Computed values

monoclinic HfO2 (P21/c), Nb on Hf's site next to interstitial O, charge 0, spin 1/2, about C1 symmetry / HSE06 (remark: this charge is never the stable one) / total spin population on the Hf atoms: -0.04 electrons / total spin population on the Nb atoms: 0.00 electrons / total spin population on the O atoms: 1.04 electrons
HfSiO<sub>4</sub> (I4<sub>1</sub>/amd), Ti<sub>Hf</sub>-Y<sub>Hf</sub> pair, q = 0, S = 1/2, approximately C1 symmetry / DD-PBE0 on HSE06 geometries / total spin population on the Hf atoms: 0.00 electrons / total spin population on the O atoms: 1.03 electrons / total spin population on the Si atoms: -0.01 electrons / total spin population on the Ti atoms: -0.02 electrons / total spin population on the Y atoms: 0.00 electrons
ordered Hf<sub>0.5</sub>Zr<sub>0.5</sub>O<sub>2</sub> (Pc), Rh<sub>Hf</sub> defect, spin-1/2 center of approximate C1 symmetry in the -2 charge state, polar o-phase, Hf and Zr ordered on alternate (001) planes / PBEsol on HSE06 geometries / total spin population on the Hf atoms: 0.01 electrons / total spin population on the O atoms: 0.22 electrons / total spin population on the Rh atoms: 0.76 electrons / total spin population on the Zr atoms: 0.01 electrons